DFT results

LuSc3Ga2Al2O12 in R3 / DFT (PBE) (remark: doubtful: the cell and its end members may not have kept one structure) / mixing energy relative to Lu2GaAlO6 and Sc2GaAlO6 in the R3 structure: 3.582 meV per atom